Calculated properties

| Formula | Space group | Method | Cell volume per atom [A^3/atom] |
|---|---|---|---|
| CdCe$_{2}$N$_{2}$Te$_{2}$ | P4$_{2}$/nmc | r²SCAN | 24 |